First-principles data

Crystal; Space group; Case; Method; Average volume per atom [Å3/atom]
Zn4SSeTe2; P4/mmm, #123; -; DFT (PBE); 21
VInC2; P3m1, #156; uniaxial [0001] strain of -1%; DFT (PBE); 14